DFT results

1. Al2FeNi2Zn (space group Pm, #6): DFT (PBE) average distance d_avg from Zn to the 14 nearest atoms 2.671 Å